| compound | case | functional | remark | surface-normal component of the infrared intensity per cell [km/mol] |
|---|---|---|---|---|
| α-cristobalite SiO2(101) slab bearing 4.9 single silanols (≡Si-OH) per square nanometer of surface | band of the O-H stretch of weakly hydrogen-bonded OH bonded to Si (one mode per cell) at the reacting site after the step Ga-O-H* + HfCl4 → Ga-O-HfCl3* + HCl (earlier: GaMe3 binds at O-H and loses Me as CH4, then H2O replaces the grafted group's Me with OH, releasing CH4 (twice)), A_cell = 1.6 nm² | rev-vdW-DF2 | not checked against measurements; the product may have lower forms | 18 |